Calculated properties

* Mo5Ag2 (I4/mmm), Zn substituting for Ag, 10% Zn: r2SCAN lattice parameter along the a axis 3.150 Å, length of lattice vector c 22.80 Å, relative change in volume per atom -0.231 %
* Co<sub>3</sub>Cu<sub>4</sub> (R-3m, no. 166), Ni-on-Cu substitution (next to 6 Co and 6 Cu), 6.25% Ni: r2SCAN lattice parameter along the a axis 2.478 Å, length of lattice vector c 44.22 Å, average bond length at the dopant site (12 nearest neighbors) 2.500 Å, relative change in volume per atom -0.544 %